GGA-PBEsol run on PaKF6 in Fm-3m finished: mass density = 3.00 g/cc
GGA-PBEsol run on Cu2MgSi2 in I4/mmm finished: net spin moment = 0.00 Bohr magnetons per atom
r2SCAN meta-GGA run on ZrYS2 in R-3m finished: E_form = -1.92 eV per atom
HSE06 (with PBE's spin-orbit coupling added) run on Nb2MgPb3O9 in P-3m1, gap: HSE06, wavelength: 589, thickness: 500 finished: theoretical Eg^dir − Eg (with SOC) = 0.00 eV
r2SCAN meta-GGA run on LaC6 in P6/mmm finished: E_form = -0.14 eV per atom
r2SCAN meta-GGA run on PtScP in P-6m2 finished: mass density = 8.84 g/cc, energy relative to competing phases = 18 meV per atom, cohesive energy Ec = 5.70 eV per atom, D(EF) = 0.37 per eV per atom
derived from perturbation theory for the dielectric response (r2SCAN) run on V2O5 in P4/n finished: largest principal refractive index = 2.53, largest principal Born effective charge of V = 8.08 e
r2SCAN+rVV10 run on HgPdCl6 in R-3c finished: mass density = 4.67 g/cc, energy relative to competing phases = 35 meV per atom, cohesive energy Ec = 2.24 eV per atom
r2SCAN+rVV10 run on P2SeS2 in C2 finished: cell volume per atom = 23.9 A^3/atom
r2SCAN meta-GGA run on ZrBr in R-3m finished: mean in-plane plasma energy ħω_p from r²SCAN = 0.65 eV
r2SCAN meta-GGA run on PbRb2GeBr6 in Pc finished: mass density = 4.16 g/cc, cohesive energy Ec = 2.94 eV per atom
r2SCAN meta-GGA run on Ru2DyP2 in I4/mmm finished: cell volume per atom = 15.5 A^3/atom
r2SCAN meta-GGA run on PbCdNa2 in F-43m finished: mass density = 6.07 g/cc, energy relative to competing phases = 7 meV per atom, cohesive energy Ec = 1.74 eV per atom, D(EF) = 0.10 per eV per atom
GGA-PBE run on CsAu2Bi2 in I4/mmm, wavelength: 1550, thickness: 10 finished: C*ab = 12, flat-surface solar absorptance = 47 %, luminous transmittance in daylight (10 nm film) = 41 %, width of the energy window where the principal components of Re ε differ in sign = 0.00 eV, polarization-dependent reflectance difference (1550 nm) = 20 points
r2SCAN+rVV10 run on SbSO4F in P-1 finished: mass density = 4.08 g/cc, cohesive energy Ec = 4.24 eV per atom
r2SCAN meta-GGA run on BaI4 in Cm finished: clamped-ion permittivity ε∞ computed with the r2SCAN functional = 5.18